Task: estimate the PBEsol result for a neutral vacant O site (Va$_{\mathrm{O}}$) (next to 1 V) in VRuMo$_2$O$_{10}$ [P4, tetragonal] (28-atom cell) (remark: doubtful).
Answer: electron spin polarization in an energy window around E$_F$ 41.90 % and total magnetization of the cell 3.215 Bohr magnetons

Q: What does LDA give for Fe3Pt2Ni [P4/mmm]?
A: The N(E) within ~0.2 eV of E$_F$ is 0.730 states/eV per atom, the electron spin polarization in an energy window around E$_F$ is -46.87 % and the largest single-site spin moment (m$_{max}$) is 2.752 Bohr magnetons.

Q: What does PBEsol give for a 2D slab of NbPtS$_2$Se$_2$ [Pm, monoclinic] (5 layers)?
A: The N(E) within ~0.2 eV of E$_F$ is 0.525 states/eV per atom.

Task: estimate the PBEsol result for Pt3CuAl2 [P4/mmm].
Answer: volume per atom 13.9 Å³/atom

Q: What does r2SCAN give for a Pd atom occupying a Cu lattice site (Pd$_{\mathrm{Cu}}$) (site 1 of 7) in Ni$_5$Cu$_7$ [P3m1, trigonal] (14.3% Pd) (remark: doubtful)?
A: The total magnetization of the cell is 3.32 Bohr magnetons.

Q: What does PBEsol give for a (0001)-oriented Mg$_2$In$_7$ surface [P$\bar{3}$1m, trigonal] (7.3 Å film)?
A: The surface energy σ is 0.56 J/m^2.

Task: estimate the PBEsol result for an Er atom occupying a La lattice site (Er$_{\mathrm{La}}$) in delafossite LaCuO$_2$ (1 in 13).
Answer: substitution energy E$_{sub}$ 0.33 eV

Q: What does rVV10 give for a Ge atom occupying a Sn lattice site (Ge$_{\mathrm{Sn}}$) in berndtite (SnS$_2$) [P$\bar{3}$m1, trigonal] (1 in 9)?
A: The substitution energy E$_{sub}$ is 0.79 eV.

Task: estimate the HISS result for the (110) surface of Sc6S5 [C2/m] (10.3 Å film).
Answer: work function φ 2.88 eV

Task: estimate the r2SCAN+D3(BJ)-ATM result for a Cl atom occupying a S lattice site (Cl$_{\mathrm{S}}$) in KScS$_2$ [R$\bar{3}$m, rhombohedral] (1 in 14).
Answer: substitution energy E$_{sub}$ 0.31 eV

Task: estimate the TASK result for NaAcPb₂SeS₃ [Imm2, no. 44].
Answer: effective mass of electrons 0.29 m₀

Q: What does r2SCAN give for a neutral Pt-on-Ca antisite in Ca2PtO4 [Pbam] (28-atom cell, from the pure elements)?
A: The formation energy E$_f$ is 6.69 eV.

Task: estimate the r2SCAN result for a Ga atom occupying a Zn lattice site (Ga$_{\mathrm{Zn}}$) in Ir$_3$Zn [I4/mmm, tetragonal] (1 in 8).
Answer: cell length a 3.846 Å, lattice parameter c 7.570 Å, average distance from the dopant site to its 12 nearest neighbors 2.708 Å and relative change in mean atomic volume 0.159 %

Task: estimate the PBEsol result for a (110)-oriented cubic double perovskite Ba$_2$YMoO$_6$ surface (8.8 Å film).
Answer: work function φ 2.97 eV

Task: estimate the HSE06 result for a neutral vacant Ge site (Va$_{\mathrm{Ge}}$) (site 6 of 6) in Ge$_5$Si$_2$ [Imm2, orthorhombic] (28-atom cell, Ge-rich) (remark: doubtful: it includes the strain energy of another functional's geometry).
Answer: formation energy E$_f$ 3.25 eV

Q: What does PBEsol give for ordered Mg$_{0.5}$Zn$_{0.5}$O [P$\bar{6}$m2, hexagonal]?
A: The directionally averaged hole effective mass (harmonic mean) is 1.004 m₀.